DFT results

Crystal & Space group & Method & n at 589 nm along the indicatrix axis 7° from the crystallographic c axis & Refractive index for 589 nm light polarised parallel to the b-axis & Refractive index at 589 nm for light polarized almost perpendicular to the bc plane \\
\hline
C$_{10}$H$_{14}$O$_4$Pd & P2$_1$/c, #14 & r2SCAN+rVV10 shifted to the HSE06 gap & 1.70 & 1.84 & 1.96 \\